At the HISS level, an N vacancy with added H and F near the interface of Al2O3 on GaN(0001) (1.5 Å into the GaN from interface 1, the Ga face, (0001), of GaN against Al2O3) (remark: one site in one model; one charge is only metastable; the same calculation in HSE06 missed its lab check) shows a transition level above valence band of GaN (+1/0) of 4.12 eV and a transition level above valence band of GaN (-1/-2) of 4.33 eV. At the TASK level, vacant N site near the boundary between Al2SiO5 and GaN(0001) (0.8 Å into GaN from interface 2, N-polarity (000-1) face of GaN touching Al2SiO5, 3 bonds to Ga and 1 to Si) (remark: one site in one model; one charge is only metastable; not converged with the cell's size; the same calculation in HSE06 missed its lab check) shows a transition level above valence band of GaN (-2/-3) of 4.11 eV.